Computed values

Task: estimate the SevenNet-0 (machine-learned potential) result for HfGe4SiN8 (R3m).
Answer: volume 10.6 Å³/atom

Q: What does GGA-PBE give for ScCdInO4 (R3m) (at 12 GPa)?
A: The volume is 13.2 Å³/atom.